Calculated properties

* tetragonal TiIr₂Ge [I4/mmm]: r²SCAN single-crystal elastic constant C11 303 GPa, single-crystal elastic constant C12 286 GPa, single-crystal elastic constant C13 173 GPa, single-crystal elastic constant C33 421 GPa, single-crystal elastic constant C44 64.0 GPa, single-crystal elastic constant C66 194 GPa
* cubic La₃PI₃ [I4₁32]: r²SCAN+rVV10 5p orbital population per I atom (occupied states) 5.2, centroid of the occupied I 5p PDOS (EF = 0) -4.83 eV
* tetragonal V₂MnO₄ [I4₁/a]: r²SCAN+U single-crystal elastic constant C11 274 GPa, single-crystal elastic constant C12 122 GPa, single-crystal elastic constant C13 146 GPa, single-crystal elastic constant C33 207 GPa, single-crystal elastic constant C44 74.1 GPa, single-crystal elastic constant C66 47.5 GPa
* monoclinic C₆H₂Br₂Cl₃NO [P2₁/c]: r²SCAN+rVV10 energy above hull (E_hull) 228 meV/atom, E_coh 4.48 eV atom⁻¹, crystallographic density Dx 2.42 g cm⁻³
* cubic Ba₃SiO [Pm-3m]: r²SCAN+rVV10 Ba 5d contribution to N(EF) in states per eV per Ba atom 0.033, Si 3p contribution to N(EF) in states per eV per Si atom 0.015, O 2p contribution to N(EF) in states per eV per O atom 0.00
* SrLaON [Pmma]: r²SCAN 2p orbital population per N atom (occupied states) 4.2, centroid of the occupied N 2p PDOS (E_VBM = 0) -1.05 eV
* CuIn8 [I4/mmm]: r²SCAN formation energy 0.08 eV atom⁻¹
* tetragonal Al₄AuPd₃La₂ [P-4m2]: r²SCAN L* value 81, CIELAB red-green coordinate a* 1, CIE 1976 b* coordinate 6, C*ab 6